Computed values

- cubic Sc₄H₇ [P4̄3m, cubic]: r2SCAN (remark: the crystal is unstable) ΔE for H₂ release 2.21 eV per molecule
- rhombohedral Rb₂KMg₃H₉ [R3̄m, rhombohedral]: r2SCAN (remark: the crystal is unstable) ΔE for H₂ release 0.86 eV per molecule
- cubic NaH (sodium hydride) [Fm3̄m, cubic]: r2SCAN ΔE for H₂ release 1.15 eV per molecule, mass loss as H₂ in the first decomposition step 4.20 %
- cryolite-type sodium aluminum hexahydride: r2SCAN+rVV10 ΔE for H₂ release 0.65 eV per molecule
- trigonal Sr₂MgH₆ [P3̄m1, trigonal]: r2SCAN (remark: the crystal is unstable) ΔE for H₂ release 0.90 eV per molecule
- cubic LiMnIrH₆ [F4̄3m, cubic]: r2SCAN ΔE for H₂ release 0.30 eV per molecule, mass loss as H₂ in the first decomposition step 1.55 %
- orthorhombic BaNiH₄ [Cmcm, orthorhombic]: r2SCAN (remark: the crystal is unstable) ΔE for H₂ release 0.06 eV per molecule
- SrCaH4 [P21/m]: r2SCAN (remark: the crystal is unstable) ΔE for H₂ release 1.94 eV per molecule
- cubic Ca₂RuH₆ [Fm3̄m, cubic]: r2SCAN ΔE for H₂ release 2.14 eV per molecule, mass loss as H₂ in the first decomposition step 3.23 %
- Li2PtH6 [Fm-3m]: r2SCAN ΔE for H₂ release 0.40 eV per molecule, mass loss as H₂ in the first decomposition step 0.94 %
- monoclinic Ba₂AlH₇ [C2/c, monoclinic]: r2SCAN+rVV10 ΔE for H₂ release 0.97 eV per molecule
- LiBH3 [C2/m]: r2SCAN (remark: the crystal is unstable) ΔE for H₂ release 0.56 eV per molecule
- cubic NaFeAlH₆ [F4̄3m, cubic]: r2SCAN (remark: the crystal is unstable) ΔE for H₂ release -0.29 eV per molecule
- tetragonal Na₂MgH₄ [I4/mmm, tetragonal]: r2SCAN+rVV10 (remark: the crystal is unstable) ΔE for H₂ release 0.84 eV per molecule
- NaBaAlH6 [Pnma]: r2SCAN ΔE for H₂ release 0.62 eV per molecule, mass loss as H₂ in the first decomposition step 0.78 %
- Li2Pt2H5 [Imma]: r2SCAN (remark: the crystal is unstable) ΔE for H₂ release -1.95 eV per molecule